Simulation summary

crystal	symmetry	case	functional	remark	vacuum work function [eV]
Ti$_{6}$In$_{2}$N	No. 225	(111) surface plane, thickness t = 9.5 Å	HSE06	-	4.6
CaRh2GeP	I4mm	(100) surface, 8.0 Å film	HSE06	-	4.0
Ag$_{2}$Cu$_{7}$	No. 148	(11$\bar{2}$0) surface plane, thickness t = 4.6 Å	PBEsol	doubtful: the k-mesh, or the interpolation on it, may be too coarse	4.6
Pt$_{3}$Zn$_{2}$	-	(0001)-cut slab, ~11 Å thick ({111} of the parent cubic lattice), outermost Pt replaced by Ir	HSE06	-	5.6